{"formula": "NdCBr", "sg": "C2/m", "case": "(001) face", "xc": "r2SCAN+rVV10", "specific surface energy [J/m^2]": 0.1}
{"formula": "Ni₅Ce", "sg": "P6/mmm", "xc": "r2SCAN meta-GGA", "density [g cm⁻³]": 8.96, "formation energy ΔEcp relative to the most competing phases [meV atom⁻¹]": -45, "cohesive energy [eV per atom]": 4.84, "D(EF) [per eV per atom]": 0.83, "expt.": "density 8.75 g/cm³ (CaCu5 type, X-ray density from lattice constants)"}
{"formula": "Cd₄HgS₅", "sg": "R3m", "case": "(112̄0) face", "xc": "r2SCAN+rVV10", "IP [eV]": 6.1}
{"formula": "BaZnO2", "sg": "P3121", "xc": "HSE06 hybrid DFT", "computed minimum direct band gap [eV]": 4.00}
{"formula": "MgAl2SiN4", "sg": "Pmn21", "xc": "r2SCAN meta-GGA", "bulk modulus K [GPa]": 199}
{"formula": "melilite-type Be₂Gd₂GeO₇", "xc": "r2SCAN meta-GGA", "density [g cm⁻³]": 6.39, "formation energy ΔEcp relative to the most competing phases [meV atom⁻¹]": -28, "cohesive energy [eV per atom]": 6.37}
{"formula": "(HI)(I2)", "sg": "P-1", "case": "(10-1) surface", "xc": "r2SCAN+rVV10", "specific surface energy [J/m^2]": 0.1}
{"formula": "Ni₂Co₃Y", "sg": "P6/mmm", "xc": "r2SCAN meta-GGA", "density [g cm⁻³]": 7.78, "formation energy ΔEcp relative to the most competing phases [meV atom⁻¹]": 49, "cohesive energy [eV per atom]": 4.75, "D(EF) [per eV per atom]": 0.90}
{"formula": "Ge₂Sb₂Se₅", "sg": "P3̄m1", "xc": "rev-vdW-DF2", "atomic volume [Å^3/atom]": 25}
{"formula": "CrNi3Sb4", "sg": "P-3m1", "xc": "r2SCAN meta-GGA", "bulk modulus K [GPa]": 106}
{"formula": "Sb₁₀Se₃", "sg": "R3̄m", "xc": "r2SCAN+rVV10", "formation energy [eV per atom]": -0.1}
{"formula": "Hg₂Mg₅Ba", "sg": "Immm", "xc": "r2SCAN meta-GGA", "atomic volume [Å^3/atom]": 26}
{"formula": "Au₄Pd₄Mg", "sg": "I4/mmm", "xc": "r2SCAN meta-GGA", "formation energy [eV per atom]": -0.3}
{"formula": "Sc₃As₂", "sg": "Pnma", "xc": "r2SCAN meta-GGA", "remark": "the magnetic order is undecided", "highest magnetic moment on any atom [μ_B]": 0.17, "volume magnetization μ0M [T]": 0.09, "magnitude of the spin polarisation P at the Fermi energy [%]": 4, "min(E_non-FM) − EFM [meV per magnetic atom]": 3}
{"formula": "Ni₁₅Mn₄Hf", "sg": "P4/mmm", "case": "(100) face", "xc": "r2SCAN meta-GGA", "specific surface energy [J/m^2]": 2.5}
{"formula": "NaLaRuH6", "sg": "F-43m", "xc": "r2SCAN meta-GGA", "ΔE for H₂ release [eV per molecule]": 1.60, "first-step weight loss due to H₂ release [%]": 1.50}